Calculations on interstitial Au in amorphous La2O3 (charge state q = -1, electron chemical potential at midgap, average over the cells' most stable sites) with r²SCAN (remark: not checked against measurements; a learned potential made the glass; the glass settled further in some cells) yield a solution energy referenced to bulk Au of 1.19 eV and an insertion energy relative to an isolated Au atom of -2.24 eV.
Calculations on a Ga atom (with a share of the trapped electrons; neighbours O at 1.90, 1.90 and 1.91 Å; nearest metal Ga at 2.41 Å; 1.65 Å from the defect) at an O vacancy holding one H (charge -1; as H on metal; the missing O was bonded to 3 Ga; nearest metals Ga at 1.7 Å, Ga at 1.7 Å, Ga at 2.0 Å, Ga at 3.3 Å and Ga at 3.3 Å) in Ga2O3 with an amorphous structure with r²SCAN (remark: not checked against measurements; a learned potential made the glass; metals trap two of the electrons; without the cell's charged background, about 0.2 eV higher per unit of positive charge; with the core hole its sign may differ) yield a ΔEB(Ga 1s, initial state) with respect to the pristine-film Ga average of -0.61 eV and a ΔEB(Ga 1s, initial state) with respect to the same site in the defect-free cell of -0.72 eV.
With PBEsol ΔSCF on r2SCAN+rVV10 geometries, we obtain for an O atom (bonded to H and C, and to Ru of the surface) of intact adsorbed tBuOH on pristine Ru(0001) (θ = 0.99 nm⁻²) (remark: its lab check passed, but had no case like this) an EB(O 1s) (EF = 0, calibrated to one experimental line) of 532.72 eV.
Calculations on an N atom (bonded to 2 C and Hf; one of 3 alike) of intact adsorbed Hf(NMe2)4 on amorphous Si3N4 slab with 4.3 F/nm² and 4.3 NH/nm² on its surface (θ = 0.86 nm⁻²) with HSE06 ΔSCF on r2SCAN+rVV10 geometries (remark: not checked against measurements; one small patch, and a learned potential made the glass; the surface is metastable, as it has a lower form) yield a ΔEB(N 1s) vs. N bonded to 2 C and 1 Hf in Hf(NMe2)4(g) of -0.12 eV.
With r2SCAN+rVV10, we obtain for an F atom (in F4Mo; bonded to Mo) of the adsorbed product of the step O-H* + O-MoF5* → (O)2MoF4* + HF (earlier: MoF6 binds at O-H and loses F as HF) on a-InGaZnO4 (6.9 OH/nm²) (θ = 0.86 nm⁻²) (remark: one small patch, and a learned potential made the glass; the surface is metastable, as it has a lower form; the product may have lower forms) a r(F-Mo) of 1.85 angstrom and a perpendicular height above the outermost heavy atom of the adsorbate-free substrate of -0.5 angstrom.
Calculations on Li at the Al position in indium aluminum nitride InAl7N8 (Cm) (ordered alloy, Wyckoff position 2a, coordinated by 4 N at an average distance of 1.91 Å) with r²SCAN (remark: a lower state may be missing; the spin is unsure) yield an unpaired-spin count for q = -1 of 1 and an unpaired-spin count for q = -2 of 0.0.
With PBE0-D3(BJ)/SMD//B3LYP-D4, we obtain for the aqueous cleavage of the Si-Ge bond of Si(OH)3-GeH3 (a cluster model of SiGe) by HF2⁻ with NH4⁺ (3 further explicit waters, etchant at 1 mol/L, its parts already together, associative path) (remark: this method missed its lab check) a ΔG of the reactant complex vs. separated reactants (25 °C) of 5.2 kJ mol⁻¹, a Gibbs energy of activation Δ‡G for TS1 measured from the isolated reactants (formation of the Si-F bond, 25 °C) of 44.8 kJ mol⁻¹, a Gibbs energy change from the separated reactants to the first intermediate (adduct) at 25 °C of 32.8 kJ mol⁻¹, a relative free energy of TS2 at 25 °C (Si-Ge cleavage, separated reactants taken as zero) of 42.0 kJ mol⁻¹, a relative Gibbs energy ΔG of INT2 (bond cleaved, incoming group bound to the central atom, 25 °C, separated reactants as zero) of 18.4 kJ mol⁻¹ and a Gibbs free energy change at 25 °C from the separated reactants to the third transition state (2 H transfers) of 25.8 kJ mol⁻¹.
With HSE06 on r2SCAN geometries, we obtain for Cr on Si's site at the C core of the 90° Shockley partial in SiC (F-43m) (Burgers vector 1/6⟨112⟩, line along ⟨110⟩, glide plane (111), core structure: glide set, with the double-period reconstruction, one defect per 12.3 Å of line) (remark: the same calculation in r2SCAN missed its lab check in Si) a defect–dislocation interaction energy at defect charge q = 0, with attraction counted as positive of 0.69 eV.
With RPBE on r2SCAN+rVV10 geometries, we obtain for a shorted metal-ferroelectric-metal structure of Pca2_1 ZrO2(111) with Ru(0001) as top and bottom electrodes (6 cation planes thick, hcp Ru strained to fit the film, abrupt single-domain model, polarization counted from cubic fluorite, with 1/2 O removed and 1/2 N added for each outermost cation at its top interface, polarized away from the top interface) (remark: not checked against measurements) an out-of-plane internal field E_int in the film (positive if parallel to the polarization) of 1.9 MV/cm.
With PW6B95-D3(BJ)//ωB97X-D3(BJ), we obtain for the gas-phase Ir(hfac)(CO)2 + CH3OH oxidative addition yielding IrH(CH3O)(hfac)(CO)2 (hfac: hexafluoroacetylacetonate) (remark: the same calculation in ωB97M-V missed its lab check on activation energies) a ΔH‡ (298 K, singlet path, vs. separated reactants) of 161.9 kJ mol⁻¹.
Calculations on Ni on one N site 4.3 Å below the TiN(100) surface with RPBE on rescaled rev-vdW-DF2 geometries (remark: the same calculation in rev-vdW-DF2 missed its lab check on pure metals) yield a substitution energy (Ni taken from ferromagnetic solid Ni, N returned to gaseous NH3 minus 3/2 H2) of 3.90 eV.
Calculations on gaseous Si(OMe)3(OiPr) (name: isopropoxytrimethoxysilane) with G0W0@ωB97X-D3(BJ)//ωB97X-D3(BJ) yield an ionisation energy of occupied level 7, counted from the highest, degenerate levels grouped of 12.9 eV, an ionisation energy of occupied level 8, counted from the highest, degenerate levels grouped of 13.2 eV, an ionisation energy of occupied level 9, counted from the highest, degenerate levels grouped of 13.7 eV, an ionisation energy of occupied level 10, counted from the highest, degenerate levels grouped of 13.9 eV, an ionisation energy of occupied level 11, counted from the highest, degenerate levels grouped of 15.0 eV and an ionisation energy of occupied level 12, counted from the highest, degenerate levels grouped of 15.2 eV.
With RPBE//r2SCAN+rVV10, we obtain for the reaction N(surface) + 3/2 Cl2(g) → 3 Cl(surface) + 1/2 N2(g) on originally bare cubic-phase TaN(100) in which 2.6 N per nm² were replaced by 3 Cl apiece (surface unit cell of 0.77 nm²) (remark: not checked against measurements; r2SCAN+rVV10's magnetism here may be an artefact; the starting surface has a lower form) an avg. reaction energy, zero to current coverage of -5.08 eV.
Calculations on Au/Ti(0001) (single adatom, B step, triangular microfacet) with transition-state theory on PBEsol (remark: the same calculation in r2SCAN+rVV10 missed its lab check on barriers) yield a per-path rate constant for adatom hopping on the terrace at 25 °C of 6.1e+10 s⁻¹.
Calculations on the step MoO2Br2* + Si* -> MoO2Br* + SiBr* over Mo/Si-terminated tetragonal-phase MoSi2(110) with r2SCAN+rVV10//rev-vdW-DF2 (remark: the same calculation in rev-vdW-DF2 missed its lab check) yield an ETS − EIS, with the reactants adsorbed separately as the initial state of 1.01 eV.
Calculations on an N atom (bonded to C and W) of intact adsorbed W(NtBu)2(NMe2)2 on bare Ir(111) (coverage 0.63 per nm²) with r2SCAN ΔSCF on r2SCAN+rVV10 geometries (remark: not checked against measurements; a charge-transfer final state, so the main line may lie higher) yield a core-level N 1s binding-energy shift (relative to N bonded to C and W in gaseous W(NtBu)2(NMe2)2, after adding the adsorbate-free surface's work function) of 0.14 eV and a final-state (screening) part of the N 1s shift (relative to N bonded to C and W in gaseous W(NtBu)2(NMe2)2, after adding the adsorbate-free surface's work function) of -1.98 eV.
With BEEF-vdW on rescaled rev-vdW-DF2 geometries, we obtain for N in-diffusion at Sc-terminated ScSi(010) (axes c < a < b, 1.7 N atoms/nm², from its most stable site up to 2.15 Å deep to that 2.15 to 4.3 Å deep) (remark: not checked against measurements; not the effective barrier, as the route passes a lower minimum that would trap the atom) a transition-state energy relative to the initial state, excluding zero-point energy of 0.45 eV.
Calculations on B on C's site next to O on C's site in C (Fd-3m) (charge -2, C1 symmetry, atom: the defect's B, with 1 O and 3 C as neighbours) with r²SCAN yield a highest single-atom vibrational wavenumber with all other atoms frozen of 1026 cm^-1, an Einstein-oscillator wavenumber ν̃_E for one atom vibrating along its second-stiffest axis in an otherwise rigid lattice of 980 cm^-1 and a lowest vibrational wavenumber from the single-atom partial Hessian (all other atoms frozen) of 955 cm^-1.
With r2SCAN on HSE06 geometries, we obtain for Cr at the Sn position in tetragonal rutile SnO2 (charge -1, spin 3/2, about D2h symmetry, nucleus: Sn with 6 O at 2.03 to 2.09 Å, 3.68 Å from the atom with the most spin, mean of 4 alike) a ∫(ρ↑ − ρ↓) dV over the atom's Voronoi cell of 0.002 electrons.
Calculations on the gas-phase ion-pair formation e⁻ + CrCp(NH2) → Cr(NH2)⁺ + Cp⁻ + e⁻ with B2GP-PLYP-D3(BJ)//ωB97X-D3(BJ) (remark: not checked against measurements; spin-contaminated) yield a thermochemical threshold at 0 K of 8.65 eV.
With PBEsol on r2SCAN+rVV10 geometries, we obtain for the short-circuited CoSi2/o-Hf0.5Zr0.5O2/CoSi2 heterostructure (polar Pca2_1 phase, Si-terminated electrodes, all layers (001)-oriented) (8 cation planes thick, ordered alloy, fluorite-type CoSi2 strained to fit the film, abrupt single-domain model, polarization counted from cubic fluorite, with 1/2 O added for each outermost cation at its top interface, polarized away from the top interface) (remark: not checked against measurements; the electrode is strained by up to 5.1%) an n-type Schottky barrier shift at the top interface with respect to the stoichiometric case of 0.90 eV.
With DD-PBE0 on HSE06 geometries, we obtain for a pair made of a vacant Ga site and Sc at the Ga position in wurtzite GaN (charge 0, spin 3/2, about Cs symmetry, nucleus: Sc with 4 N at 1.99 to 2.11 Å, part of the defect, 4.63 Å from the atom with the most spin) (remark: transition-metal guests' couplings missed their lab check) a Fermi contact hyperfine coupling of ⁴⁵Sc of -0.01 MHz and an axial ⁴⁵Sc HFC parameter b (A∥ = A_iso + 2b) of 0.98 MHz.
Calculations on Pt at the Mg position in rock-salt MgO (total spin moment of 1 μB in the +1 charge state and 2 μB in the 0 charge state) with HISS (remark: a lower electronic state was found; the carrier changes its orbital on the way; such barriers missed their lab check, and real ones can be far lower) yield a classical electron capture barrier at charge +1 from the configuration coordinate diagram of 0.53 eV, a Marcus barrier for conduction-band electron capture by the +1 charge state of 0.61 eV and a Marcus barrier for valence-band hole capture by the 0 charge state of 0.57 eV.
With ωB97M-V/C-PCM//B3LYP-D4, we obtain for the aqueous cleavage of the Zr-N bond of Zr(OH)3-NHZr(OH)3 (a cluster model of the oxidised surface of a nitride of Zr) by H2O2 (keeping its O-O bond) (3 further explicit waters, etchant at 1 mol/L, a path on which the metal first binds the new group) (remark: this method missed its lab check; in ωB97M-V/SMD it lies below a neighboring minimum, so is no barrier from that side; includes the metal's uptake of water; the metal may hold too few waters; forms with a further bridge, which can be much lower, were left out) a G_rel of the 3rd TS (H transfer, T = 25 °C, zero at separated reactants) of -204.0 kJ mol⁻¹.
With HSE, we obtain for Mn at the Ga position in 3C-GaP (total spin moment of 4 μB in the 0 charge state and 5 μB in the -1 charge state) (remark: such energies were too low in their lab check) a vertical emission energy for radiative electron capture at charge state 0 of 1.89 eV, a vertical optical ionization energy, electron to the conduction band, initial charge state -1 of 2.08 eV, an Eem for hole capture at q = -1 (vertical, if radiative) of 0.18 eV and a vertical excitation energy from the VBM to the defect level, initial charge state 0 of 0.37 eV.
Calculations on polar Pca2₁ HfO2 with cation-site fractions of 3.12% Ba and 6.25% Ta (mechanically free, single Hf29Ta2BaO64 SQS, monodomain, long axis as 1, polarization as 3, sign of P taken from the fluorite reference) with r²SCAN (remark: not checked against measurements) yield a stiffness tensor element c11 of 347 GPa, a stiffness tensor element c22 of 392 GPa, a stiffness tensor element c33 of 376 GPa, a stiffness tensor element c23 of 130 GPa, a stiffness tensor element c13 of 100 GPa and a stiffness tensor element c12 of 136 GPa.
Calculations on CCO adsorbed on Rh(100) with rev-vdW-DF2 yield a shortest adsorbate-to-substrate C–Rh bond distance of 2.13 angstrom, an intra-adsorbate C–C bond length of 1.35 angstrom and an internal C-O bond length of the adsorbate of 1.16 angstrom.
Calculations on an m-Hf0.5Zr0.5O2 (-101) slab in vacuum (P21/c, 8 cation layers) (5 H2O adsorbed on each side of the slab per 35 Å² cell, alternating Hf and Zr cation planes) with r2SCAN+rVV10 (remark: not checked against measurements; some molecules are loosely bound and turn easily; sensitive to the arrangement of H; the k-mesh can miss a band edge) yield an electron affinity (EA) based on the bulk conduction band edge, averaged over the top and bottom surfaces of 1.73 eV.
Calculations on an O atom (bonded to 2 Si at 1.61 to 1.64 Å with an angle of 140°; 3.5 Å from the defect's centre; 0.8 Å into the amorphous SiO2 from the Si/SiO2 interface at the channel's lower face) at a Si dangling bond (backed by three Si) (charge 0; spin moment 1 μB; 0.7 Å into the Si from the Si/SiO2 interface at the channel's lower face) in a stack of ZrO2-on-SiO2 dielectric stack on the (001) surface of silicon with r2SCAN ΔSCF on HSE06 geometries (remark: atoms' shifts narrowly missed their lab check; one small model of the interface; the mean of any spin-split line) yield an O 1s core-level shift relative to the same atom in the defect-free structure of -0.05 eV.
Calculations on an O atom (bonded to 1 In, 1 Ga and 1 Zn; 3.09 Å from the defect) at an O vacancy holding one H (charge -1; as H on metal; the missing O was bonded to 2 In, 1 Ga and 1 Zn; nearest metals Zn at 1.9 Å, In at 2.3 Å, In at 2.3 Å, Ga at 2.5 Å and In at 3.4 Å) in amorphous In-Ga-Zn oxide (In:Ga:Zn = 1:2:1) with r²SCAN (remark: not checked against measurements; a learned potential made the glass; it may ionize in a larger cell; metals trap two of the electrons, and in HSE06 such forms are almost never as stable as charge +1; without the cell's charged background, about 0.2 eV higher per unit of positive charge; with the core hole its sign may differ) yield a ΔEB(O 1s, initial state) with respect to the pristine-film O average of -0.35 eV and a ΔEB(O 1s, initial state) with respect to the same site in the defect-free cell of -0.08 eV.
With r2SCAN+rVV10, we obtain for an unsupported 8-cation-layer (001) slab cleaved from ferroelectric o-HfO2 (Pca21) (spontaneous polarization along c, (1×2) supercell, 1 O²⁻/52 Å² shifted from the − face to the + face) (remark: not checked against measurements) a surface excess stress parallel to the cell edge of length 5.01 Å (positive values indicate tension) of 0.08 N/m, a surface stress perpendicular to the 5.01 Å cell edge (tensile positive) of 1.77 N/m and an absolute value of the shear surface stress τxy with x parallel to the 5.01 Å lattice vector of 0.54 N/m.
With rev-vdW-DF2//r2SCAN+rVV10, we obtain for the ligand transfer F* + Si(CH3)4 → CH3* + SiF(CH3)3, which hands CH3 to a top Li atom (originally bonded to 5 F) on LiF (100) surface (surface unit cell of 1.18 nm²) (remark: r2SCAN+rVV10 missed its lab check on barriers; a lower path may exist; includes a rearrangement after desorption) a max_(i<j) (Ej − Ei) along the reaction path, including desorption of 2.93 eV.